Calculated properties

DFT (PBE) predicts that LaGa2 (P6/mmm) has a density of 6.38 g/cm³, an energy above competing phases of -67 meV/atom, a cohesive energy of 3.86 eV/atom and a states at Fermi level of 0.53 per eV per atom.
hybrid DFT (HSE06) gives Na3AlO3 (C2/m) a computed band gap of 4.51 eV.
hybrid DFT (HSE06) gives CsOH (cesium hydroxide) (Pnma) a computed band gap of 5.43 eV.
DFT (r2SCAN) predicts that the (11-22) surface of CuS (P63mc) has a surface energy of 0.55 J/m2.
DFT (r2SCAN) gives LaMo6Se8 (R-3) (remark: the magnetic order is undecided) a largest atomic moment of 0.06 μB, a magnetisation of 0.03 T, a size of the spin polarisation at Fermi level of 14 % and a lead of parallel spins over the best other order of 1 meV per magnetic atom.
hybrid DFT (HSE06) predicts that Ca2P2Se6 (R-3) has a computed least direct gap of 3.27 eV.
DFT (r2SCAN) gives Li2PdO2 (Immm) a formation energy of -1.50 eV/atom.
r2SCAN+D4 gives 1T-germanium ditelluride (P-3m1) a volume of 28.6 Å³/atom.
DFT (r2SCAN) gives HT-TiPtGe (Pnma) a volume of 15.6 Å³/atom.
Our DFT code (PBEsol) predicts that GaAs: GaAs with 2 N and 1 H added, and 2 As and 1 Ga removed, in charge state −2, structure 5d473d has an energy from the start of 0.02 eV.
VASP (LAK) predicts that the SiGe/Si2Ge5Sn heterostructure (ε = −0.6% in Si2Ge5Sn) (remark: positive if it keeps its carrier in the second material) has a valence band offset of 0.190 eV and a conduction band offset of -0.0448 eV.
r2SCAN+rVV10 gives Li2BaSnS4 (I-42m) a magnetic moment of 0.00 μB/atom.
DFT (r2SCAN) gives B2 ScPd a surface energy of the lowest termination of the easiest face of 1.29 J/m² and a work function of the lowest termination of the easiest face of 3.60 eV.
DFT (r2SCAN) predicts that BaErCu3Zn (P3m1) (remark: 4f moments left out) has a magnetic moment of 0.00 μB/atom.
VASP (PBEsol) gives Ta-doped WSe2 (10^20.6 cm⁻³) grown at 1000 °C with an anion share of 0.75 (remark: an upper limit) a log10 of the compensating charge per cm³ of 12.
DFT (r2SCAN) gives Fe3CdAlB3 (Pmmn) a density of 6.91 g/cm³, an energy above competing phases of 43 meV/atom, a cohesive energy of 4.87 eV/atom and a states at Fermi level of 0.26 per eV per atom.